Simulation summary

Calculations on tetragonal CaS2 (space group I4/mcm) with HSE06+BSE yield a BSE refractive index at 589 nm of 2.595.